crystal	space group	functional	result
Ba2CuGeSi2	Fmmm	r²SCAN	interband ε2 (3 eV) 13; interband ε2 (5 eV) 7.6
Cu2Pd5La4	P2/m, no. 10	r²SCAN	interband ε2 (3 eV) 13; interband ε2 (5 eV) 7.9
AgY5S4	C2/m, no. 12	r²SCAN	interband ε2 (0.5 eV) 45; interband ε2 (0.75 eV) 32; interband ε2 (1 eV) 35; interband ε2 (1.25 eV) 24; interband ε2 (1.5 eV) 18; interband ε2 (2 eV) 9.6
Ni7Y3Si4	C2/m, no. 12	r²SCAN	interband ε2 (3 eV) 11; interband ε2 (5 eV) 7.4
Bi2Pt6As	C2/m, no. 12	r²SCAN	interband ε2 (0.5 eV) 84; interband ε2 (0.75 eV) 49; interband ε2 (1 eV) 41; interband ε2 (1.25 eV) 35; interband ε2 (1.5 eV) 31; interband ε2 (2 eV) 26
Ru6W2B	Fm-3m, no. 225	r²SCAN	interband ε2 (3 eV) 30; interband ε2 (5 eV) 10
Sr2Pd4InAs3	P-4m2	r²SCAN	interband ε2 (0.5 eV) 66; interband ε2 (0.75 eV) 40; interband ε2 (1 eV) 26; interband ε2 (1.25 eV) 16; interband ε2 (1.5 eV) 18; interband ε2 (2 eV) 9.4
AgMg3Ba	P63/mmc, no. 194	r²SCAN	interband ε2 (0.5 eV) 61; interband ε2 (0.75 eV) 33; interband ε2 (1 eV) 30; interband ε2 (1.25 eV) 23; interband ε2 (1.5 eV) 18; interband ε2 (2 eV) 13
Cu3Si	Fm-3m, no. 225	r²SCAN	interband ε2 (3 eV) 17; interband ε2 (5 eV) 7.0
Pt5Cu2Ga	Pbam	r²SCAN	interband ε2 (3 eV) 11; interband ε2 (5 eV) 5.9
Sn3Ni2Y	I4/mmm, no. 139	r²SCAN	interband ε2 (0.5 eV) 76; interband ε2 (0.75 eV) 38; interband ε2 (1 eV) 24; interband ε2 (1.25 eV) 20; interband ε2 (1.5 eV) 20; interband ε2 (2 eV) 18
In2PtRh	P4/mmm, no. 123	r²SCAN	interband ε2 (3 eV) 8.6; interband ε2 (5 eV) 8.7